DFT results

## Cl₃Sc (R3̄), Zr_Sc center, 25% Zr
PBE+D3(BJ) results
total magnetization of the cell: 1 μ_B
maximum spin magnetic moment on a single atom: 0.458 μ_B

## beta-cristobalite O₂Si (I4̄2d), Al_Si center, under +1% of biaxial strain in the (001) plane, 1 in 8
PBEsol+D3 results
total magnetization of the cell: 1 μ_B
maximum spin magnetic moment on a single atom: 0.170 μ_B

## BaO₃Ti (Amm2), vanadium atom occupying a Ti lattice site, 1 in 6
PBE+U results
total magnetization of the cell: 1 μ_B
maximum spin magnetic moment on a single atom: 0.952 μ_B

## ordered ZnS₀.₅Se₀.₅ (P6₃mc), Ga_Zn center (next to 1 S and 3 Se), 1 in 16
r2SCAN results
remark: doubtful: the moment doesn't fit the electron count, so bands are partly filled on this k-mesh
total magnetization of the cell: 0.668 μ_B
maximum spin magnetic moment on a single atom: 0.189 μ_B

## BiS₃Sb, V_Sb⁰ center in a sheet, 20-atom cell
PBE+D3 results
remark: doubtful: the moment doesn't fit the electron count, so bands are partly filled on this k-mesh
total magnetization of the cell: 0.777 μ_B
maximum spin magnetic moment on a single atom: 0.114 μ_B

## KMnAs (P4/nmm), neutral O interstitial, 24-atom cell
PBEsol results
total magnetization of the cell: 0.669 μ_B
maximum spin magnetic moment on a single atom: 3.435 μ_B

## CdMgO₈W₂ (P2), Mg_W⁰ center (4-fold site), 24-atom cell
PBE results
total magnetization of the cell: 4 μ_B

## AlCsO₂ (I4₁/amd), Si_Al center, under -1% of biaxial strain in the (001) plane, 1 in 8
LDA results
remark: doubtful
total magnetization of the cell: 0.193 μ_B
maximum spin magnetic moment on a single atom: 0.004 μ_B

## rock-salt PbSe, V_Pb⁰ center, 32-atom cell
PBE results
remark: doubtful
total magnetization of the cell: 0.327 μ_B
maximum spin magnetic moment on a single atom: 0.020 μ_B

## cubic AlF₃, V_Al⁰ center, 32-atom cell
PBEsol results
total magnetization of the cell: 3 μ_B
maximum spin magnetic moment on a single atom: 0.385 μ_B

## 3C-CSi, V_C⁰ center, 54-atom cell
PBE+D3(BJ) results
remark: doubtful: the moment doesn't fit the electron count, so bands are partly filled on this k-mesh
total magnetization of the cell: 0.662 μ_B
maximum spin magnetic moment on a single atom: 0.133 μ_B

## GeN₄Si₂ (Pm), Sb_Ge center (site 2 of 2), 1 in 4
revTPSS results
total magnetization of the cell: 1.014 μ_B
maximum spin magnetic moment on a single atom: 0.191 μ_B

## GaB2As3 (P3m1), C substituting for B (site 1 of 2), 1 in 8
SCAN results
remark: doubtful: the moment doesn't fit the electron count, so bands are partly filled on this k-mesh
total magnetization of the cell: 0.556 μ_B
maximum spin magnetic moment on a single atom: 0.153 μ_B

## Al₂Ga₃InN₆ (P3m1), Nᵢ⁰ center, 36-atom cell
WC results
total magnetization of the cell: 1 μ_B
maximum spin magnetic moment on a single atom: 0.575 μ_B

## HfS₄Sn (P3m1), Sb_Sn center, 25% Sb
LDA results
remark: doubtful
total magnetization of the cell: 0.001 μ_B
maximum spin magnetic moment on a single atom: 0.000 μ_B

## A-Gd₂O₃, N_O center (4-fold site), 16.7% N
LDA results
total magnetization of the cell: 27 μ_B
maximum spin magnetic moment on a single atom: 6.776 μ_B

## alpha-BeCl2 (Ibam), Se substituting for Cl, 25% Se
r2SCAN+D3(BJ) results
total magnetization of the cell: 1 μ_B
maximum spin magnetic moment on a single atom: 0.534 μ_B

## F₃Ga (R3̄c), Co_Ga center, 1 in 8
PBE results
total magnetization of the cell: 4 μ_B
maximum spin magnetic moment on a single atom: 3.123 μ_B

## Y2Sc3InN6 (Cm), neutral Y vacancy (site 1 of 2), 24-atom cell
PBE results
remark: doubtful
total magnetization of the cell: 0.150 μ_B
maximum spin magnetic moment on a single atom: 0.031 μ_B

## wurtzite AlAs, Ge_Al center, 5.56% Ge
PBEsol results
remark: doubtful
total magnetization of the cell: 0.197 μ_B
maximum spin magnetic moment on a single atom: 0.016 μ_B

## Al₃As₂Ga₂InP₄ (P1), V_Al⁰ center (site 3 of 3), 36-atom cell
PBEsol results
remark: doubtful
total magnetization of the cell: 0.181 μ_B
maximum spin magnetic moment on a single atom: 0.027 μ_B

## GaAlO3, Sn substituting for Ga in a sheet, 1 in 7
PBEsol results
remark: doubtful: the moment doesn't fit the electron count, so bands are partly filled on this k-mesh
total magnetization of the cell: 0.778 μ_B
maximum spin magnetic moment on a single atom: 0.137 μ_B

## spinel MgO₄Rh₂, Cu_Mg center, 1 in 8
B3LYP results
remark: doubtful
total magnetization of the cell: 1 μ_B

## ZrSnS2Se2 (P3m1), In substituting for Sn, 1 in 4
PBE+D3(BJ) results
remark: doubtful
total magnetization of the cell: 0.001 μ_B
maximum spin magnetic moment on a single atom: 0.001 μ_B